Calculated properties

MgZr3N(10-11) (P3m1) by r²SCAN -> surface energy 1.42 J/m2
ZrO2/Pd3Ta interface by r²SCAN (remark: a learned potential made the glass) -> work function of the separated electrode 4.50 eV, rigid work of separation 1.74 J/m2
Fm-3m NiSi2 (110) on top of I-4 InPS4 (100) by r2SCAN+rVV10 (remark: this method failed a lab check: work of separation) -> work of separation 0.642 J/m2
Co3CuSi8 (P4/mmm) by r²SCAN -> average volume per atom 12.8 Å^3/atom
Pnma SrZrO3 (010) on top of Pnma CaZrO3 (010) by r2SCAN+rVV10 -> work of separation 2.97 J/m2, closest atomic contact across the interface 2.09 Å, interfacial dipole shift 1.12 eV
Pm-3n V3Sn (110) on top of P21/c HfO2 (10-1) by r2SCAN+rVV10 -> closest atomic contact across the interface 2.01 Å, interfacial dipole shift 0.680 eV
Pna21 ZnGeN2 (010)/Cm ScAl3N4 (010) [wurtzite (11-20)] by r2SCAN+rVV10 with HSE06 band edges -> band offset VBM(ZnGeN2) − VBM(ScAl3N4) 0.742 eV, band offset CBM(ZnGeN2) − CBM(ScAl3N4) -1.03 eV
Fm-3m PbSe(100) on P-3m1 HfS2(0001) by r2SCAN+rVV10 -> work of separation 0.355 J/m2, closest atomic contact across the interface 3.39 Å, interfacial dipole shift -0.572 eV
P63/mmc Ti (0001) on top of P63/mmc WB2 (0001) by r2SCAN+rVV10 -> work of separation 7.61 J/m2, closest atomic contact across the interface 2.31 Å, contact potential -1.85 eV
F-43m BP (110)/P21/c LaTaO4 (100) by r2SCAN+rVV10 with HSE06 band edges -> band offset VBM(BP) − VBM(LaTaO4) 2.89 eV, band offset CBM(BP) − CBM(LaTaO4) -0.160 eV
P63/mmc Mg(10-10) on Pmc21 AlGaN2(110) [wurtzite (10-10)], fit 2 by r2SCAN+rVV10 (remark: this method failed a lab check: work of separation) -> work of separation 2.22 J/m2
P-6m2 TaN(10-11) on Cmcm YGe(010) by r2SCAN+rVV10 -> work of separation 3.54 J/m2, closest atomic contact across the interface 2.56 Å, contact potential 0.0538 eV